Computed values

crystal & case & method & remark & isotropic ¹⁰⁵Pd hyperfine coupling a [MHz] & Pd-105 anisotropic hf coupling b (A$_{parallel}$ = a$_{iso}$ + 2b) [MHz] \\
\hline
silicon (Si) & Pd$_\text{Si}$ center, charge +1, spin 1/2, about C3v symmetry, nucleus: Pd with 4 Si at 2.38 to 2.40 Å, part of the defect, 2.4 Å from the atom with the most spin & DD-PBE0 on HSE06 geometries & transition-metal guests' couplings missed their lab check; the orbital term is left out, and may be large & -1.61 & -21.5 \\